Task: estimate the LDA result for a 2D form of tungsten molybdenum selenide WMoSe₄ (space group No. 12) (N = 3 layers).
Answer: ionization energy 5.34 eV

Task: estimate the PBE result for the (100) surface of titanium(IV) oxide-B (5.9 Å thin film).
Answer: ionization energy 7.86 eV
Experimentally, TiO2 (anatase, I41/amd) has an ionisation energy of 7.3 eV (valence band maximum relative to vacuum).

Task: estimate the r2SCAN result for the (001) surface of SiGe (space group No. 15) (film thickness: 9.6 Å, termination: H).
Answer: ionization energy 4.48 eV

Q: What does LAK give for the (001) surface of γ-tin difluoride (space group No. 92) (10.2 Å thin film)?
A: The ionization energy is 5.62 eV.

Q: What does HSE06@PBE give for a sheet of BiSbSeTe2 (space group R3m) (1 layer) (remark: doubtful)?
A: The ionization energy is 5.34 eV.

Task: estimate the PBE result for the (010) surface of m-hafnium(IV) oxide (10.3 Å thin film).
Answer: ionization energy 3.41 eV

Task: estimate the PBE result for the (100) surface of magnesium zinc oxide MgZnO₂ (space group No. 31) (5.0 Å thin film).
Answer: ionization energy 5.67 eV

Q: What does HSE06@PBE give for a sheet of LiOH (space group P4/nmm) (3 layers)?
A: The ionization energy is 6.36 eV.

Q: What does PBE+D3(BJ) give for the (010) surface of distrontium copper trioxide (space group No. 71) (8.0 Å thin film)?
A: The ionization energy is 3.59 eV.

Q: What does HSE06 give for the (001) surface of CaC2 (space group I4/mmm) (15.8 Å film)?
A: The ionization energy is 7.03 eV.

Task: estimate the PBE+U result for the (010) surface of alpha-divanadium pentoxide (space group No. 59) (17.3 Å thin film).
Answer: ionization energy 6.34 eV

Q: What does PBE give for the (100) surface of NaAuO2 (space group C2/m) (11.9 Å film)?
A: The ionization energy is 5.54 eV.

Q: What does r2SCAN give for the (110) surface of sodium iodide (space group No. 225) (11.3 Å thin film)?
A: The ionization energy is 5.85 eV.
In experiments on NaI (Fm-3m), the ionisation energy is 7.3 eV (photoemission threshold).

Task: estimate the LDA result for a 2D form of magnesium mercury iodide MgHgI₄ (space group No. 11) (N = 2 layers).
Answer: ionization energy 6.11 eV

Task: estimate the PBE result for the (100) surface of θ-aluminum(III) oxide (5.8 Å thin film).
Answer: ionization energy 6.97 eV

Q: What does LDA give for the (001) surface of burnt lime (9.7 Å thin film)?
A: The ionization energy is 4.35 eV.